First-principles data

Si, substitutional silver impurity, charge +1, spin 1, about Cs symmetry | HSE06 hybrid DFT (remark: the ground state is unsure) | net spin on all the Ag atoms 0.30 electrons | net spin on all the Si atoms 1.69 electrons
GaN, silver replacing gallium, charge -1, spin 1/2, about C3v symmetry | DD-PBE0 on HSE06 geometries | net spin on all the Ag atoms 0.32 electrons | net spin on all the Ga atoms 0.01 electrons | net spin on all the N atoms 0.68 electrons
3C-SiC (space group F-43m), Ag on Si's site, 3C polytype, charge -1, spin 1, about C3v symmetry | HSE06 hybrid DFT | net spin on all the Ag atoms 0.34 electrons | net spin on all the C atoms 1.53 electrons | net spin on all the Si atoms 0.13 electrons
wurtzite ZnO (space group P63mc), Ag on Zn's site next to Li on Zn's site, charge -1, spin 1/2, about Cs symmetry | HSE06 hybrid DFT | net spin on all the Ag atoms 0.43 electrons | net spin on all the Li atoms 0.00 electrons | net spin on all the O atoms 0.55 electrons | net spin on all the Zn atoms 0.01 electrons